Simulation summary

| compound | case | theory | remark | result |
|---|---|---|---|---|
| glassy InGaZnO4 | reaction Zn-O + HF → Zn-F + H-O of one molecule with one Zn-O bond, single representative site, bond length 1.99 Å, nearest neighbors 4 O for the attacked Zn and 3 Zn and 1 In for the leaving O, whose other bonds lie at 107°, 108° and 126° to the breaking bond | PBE0-D3(BJ) on r²SCAN+rVV10 geometries | the same calculation in r2SCAN+rVV10 missed its lab check on reaction energies; a learned potential made the glass; other bonds change too; the search is unsure in glasses with a metal; the molecule falls apart with no barrier | reaction energy ΔE referenced to the isolated molecule and the bare glass, negative if favorable 0.26 eV |
| the gas-phase abstraction CuI + CH3 → Cu + CH3I | - | ωB97X-D3(BJ) | - | Cu–I bond distance (reacting bond, first reactant) 2.37 Å; Mayer bond order (MBO) of the reactive Cu–I bond in the first reactant 1.04; Hirshfeld charge q_Cu in reactant 1 0.36 e |
| chlorine-terminated Ge(111) surface | reaction PH3(g) + Cl* → PH2* + HCl(g) (exchange with a surface group; the two bonds swap partners) at a surface Ge atom, 1.25 nm² slab cell | HSE06-D3(BJ)//r²SCAN+rVV10 | not checked against measurements | energy of adsorption before reaction, with negative values for bound states -0.16 eV; energy change on going from the separated reactants to the separated products 0.01 eV; reaction energy ΔE, separated reactants → adsorbed products (before desorption) -0.20 eV; product desorption energy 0.20 eV |
| clean Si(001)-2×1 | reaction AsH2C(CH3)3(g) → AsHC(CH3)3* + H* (dissociative adsorption) at neighbouring atoms of two dimers in one row (bare Si and bare Si), 2.36 nm² cell | HSE06-D3(BJ)//r²SCAN+rVV10 | not checked against measurements; the path was followed in a higher electronic state | energy of the product relative to the separated reactants -2.56 eV |
| amorphous In-Zn oxide (In:Zn = 5:1) | In atom (bonded to 5 O; 3.47 Å from the defect) at an O vacancy holding one H (charge +1; as H on metal; the missing O was bonded to 3 In; nearest metals In at 2.1 Å, In at 2.3 Å, In at 2.5 Å, In at 3.1 Å and In at 3.2 Å) | r²SCAN | such values missed their lab check, which had only other elements; a learned potential made the glass | indium-115 quadrupolar coupling C_Q 126 MHz; asymmetry ηQ of the quadrupole coupling tensor 0.86 |
| wurtzite ZnO alloyed with Li and In at 4.17% and 4.17% of the cation sites, respectively | stress-free, Zn44Li2In2O48 SQS supercell, one configuration | HSE | the same calculation in r2SCAN+rVV10 missed its lab check | optical dielectric constant normal to the c-axis 3.72; ε∞,∥ 3.78 |
| the reaction MoO2Br2* + B* → MoO2Br* + BBr* on Mo(111) | - | rev-vdW-DF2 | this method missed its lab check; only an estimate, as no saddle converged; a reactant or product has no intact minimum | ETS − EIS, with the reactants adsorbed separately as the initial state 0.90 eV |
| interstitial B at the coincidence interface of NiAl(110) with Si-terminated 3C-SiC(111) | most stable interstitial site, one solute atom per 1.16 nm², matched at 10:14 surface cells, rotated by 10.9°, SiC strained by 1.4% and -0.6% | r²SCAN | not checked against measurements; an idealized interface, with no sites tried inside the SiC | segregation energy from the NiAl lattice interior, interstitial reference site (negative = stable segregation) -2.93 eV |